DFT results

α-cristobalite SiO₂(101) with a trimethylsiloxy grafting density of 2.4 nm⁻² and 2.4 OH groups per nm², band of the symmetric C-H stretch of CH3 bonded to Si (the higher in wavenumber of 2 such; 2 modes per cell) at the reacting site after the step O-H* + HfCl4 → O-HfCl3* + HCl, 1.6 nm² cell | r²SCAN+rVV10 (remark: one of several forms of this termination; the product may have lower forms) | mean length of the stretching bonds 1.094 Å | Cartesian force constant between the bond's two atoms (along the bond) 30.1 eV/Å²